With DFT-PBEsol, we obtain for the band of the O-C stretch of CH3 bonded to O (the lower in wavenumber of 2 such; one mode per cell) at the reacting site after the step O-Hf(OMe)3* → O-HfH(OMe)2* + H2C=O (earlier: Hf(OMe)4 monomer binds at O-H and loses OMe as MeOH) on (101)-oriented alpha-cristobalite SiO2 with 4.9 Q3 Si-OH surface sites per nm² (cell area 1.6 nm²) (remark: another conformer than in r2SCAN+rVV10; the product may have lower forms) a mean length of the stretching bonds of 1.425 Å.